* amorphous In-Ga-Zn oxide (In:Ga:Zn = 10:1:1), Ga atom (bonded to 6 O; 3.51 Å from the defect) at interstitial H (charge -1; as H on metal; nearest metals In at 1.8 Å, In at 2.7 Å, In at 2.7 Å, In at 3.1 Å and In at 3.1 Å): LAK on r2SCAN geometries (remark: such values missed their lab check; a learned potential made the glass; usually not the lowest form at this charge) ⁷¹Ga quadrupolar coupling constant C_Q 23.1 MHz